First-principles data

[PET-OMat-S (machine-learned potential)] Cr4Mg in I4/m: atomic volume = 12.7 A^3/atom
[DFT (PBEsol)] Cd5BeS3Se3 in P3m1: atomic volume = 24.6 A^3/atom